DFT results

mBEEF run on Ba3O9Sn2Ta (P4/mmm), neutral native tantalum interstitial, 30-atom cell finished: density of states within about 0.4 eV of the Fermi energy = 0.075 states/eV per atom
MGGAC run on NbSeSi (P4/nmm), arsenic substitutional on silicon, 1 in 8 finished: density of states within about 0.4 eV of the Fermi energy = 0.378 states/eV per atom
PBEsol run on Ti2Ni (Fd-3m), Mg substituting for Ti (14-fold site), 1 in 16 finished: density of states within about 0.4 eV of the Fermi energy = 1.370 states/eV per atom
HSE06 run on La2Mg6Si3 (P31m), neutral magnesium vacancy defect (7-fold site), 66-atom cell (remark: doubtful) finished: density of states within about 0.4 eV of the Fermi energy = 0.239 states/eV per atom
r²SCAN run on Ba3Ru2O7 (I4/mmm), Cl substituting for O (site 2 of 3), 14.3% Cl finished: density of states within about 0.4 eV of the Fermi energy = 0.341 states/eV per atom, degree of spin polarisation around E_F = -51.95 %, total magnetization of the cell = 3.238 μ_B, maximum site-projected spin moment = 1.317 μ_B
r²SCAN run on AlBi4PbSr2 (Pmma) finished: density of states within about 0.4 eV of the Fermi energy = 0.456 states/eV per atom
PBEsol run on La6RhSb2 (P31m), neutral Rh interstitial, 27-atom cell finished: density of states within about 0.4 eV of the Fermi energy = 1.019 states/eV per atom
HSE06 run on CaPt2ZnSi (P4/nmm) finished: density of states within about 0.4 eV of the Fermi energy = 0.381 states/eV per atom
LDA run on Hf2Se7Te3Zr3 (P1), arsenic substitutional on selenium (site 4 of 7), 1 in 14 finished: density of states within about 0.4 eV of the Fermi energy = 0.209 states/eV per atom
PBEsol run on Mo4MnB2Si (Fmmm), Re substituting for Mo, 1 in 16 (remark: not the ground state) finished: density of states within about 0.4 eV of the Fermi energy = 0.641 states/eV per atom, degree of spin polarisation around E_F = 11.76 %, total magnetization of the cell = 8.448 μ_B, maximum site-projected spin moment = 1.893 μ_B
HSE06 run on Pt3Te8 (R-3) finished: density of states within about 0.4 eV of the Fermi energy = 0.371 states/eV per atom
r2SCAN+rVV10 run on TaIrCo (P63/mmc) finished: density of states within about 0.4 eV of the Fermi energy = 0.634 states/eV per atom